MgMnO4Sc (P4122) by r2SCAN+U → ρ 3.92 g cm⁻³, decomposition energy (negative if stable) 52 meV/atom
CrCu2Mg2NaO16V4 (C2/m) by DFT (r2SCAN) → ρ 4.09 g cm⁻³, decomposition energy (negative if stable) 71 meV/atom, E_coh 5.36 eV atom⁻¹
CuGa3O5 (P-3m1) by DFT (r2SCAN) → ρ 6.13 g cm⁻³, decomposition energy (negative if stable) 37 meV/atom, E_coh 4.75 eV atom⁻¹
OTe (P21) by r2SCAN+rVV10 → ρ 5.70 g cm⁻³, decomposition energy (negative if stable) 25 meV/atom, E_coh 3.49 eV atom⁻¹ [lab value: OTe (amorphous): density 5.68 g/cm³]
CrO7P2 (P21) by r2SCAN+U → ρ 3.19 g cm⁻³, decomposition energy (negative if stable) 44 meV/atom
NRb (C2/m) by DFT (r2SCAN) → ρ 2.21 g cm⁻³, decomposition energy (negative if stable) 13 meV/atom, E_coh 2.90 eV atom⁻¹, N(E_F) 0.52 per eV per atom
Sn3BN5 (Pnma) by DFT (r2SCAN) → ρ 7.04 g cm⁻³, E_coh 4.54 eV atom⁻¹
CInMg2 (C2/m) by DFT (r2SCAN) → ρ 4.13 g cm⁻³, decomposition energy (negative if stable) 91 meV/atom, E_coh 3.36 eV atom⁻¹, N(E_F) 0.23 per eV per atom
O6Sc2SnTi (P-1) by r2SCAN+rVV10 → ρ 4.75 g cm⁻³, decomposition energy (negative if stable) 23 meV/atom, E_coh 6.63 eV atom⁻¹
BPd6 (C2/c) by DFT (r2SCAN) → ρ 10.99 g cm⁻³, decomposition energy (negative if stable) -5 meV/atom, E_coh 4.60 eV atom⁻¹, N(E_F) 0.55 per eV per atom
Al3NbO6 (P1), no spin by DFT (r2SCAN) → ρ 4.53 g cm⁻³, E_coh 6.49 eV atom⁻¹
Li2O6RuV (Pc) by DFT (r2SCAN) → ρ 4.57 g cm⁻³, decomposition energy (negative if stable) 39 meV/atom, E_coh 5.10 eV atom⁻¹